elementary step HCOOH* → HCOO* + H* on Mo(110) precovered with 2.3 cyclopentadienyl groups per nm², 1.75 nm² cell | optB88-vdW//rev-vdW-DF2 (remark: the same calculation in rev-vdW-DF2 missed its lab check on clean surfaces' barriers; the clean surface's cell may differ in width) | transition-state energy relative to that on the clean surface, both referenced to the gas phase: -0.07 eV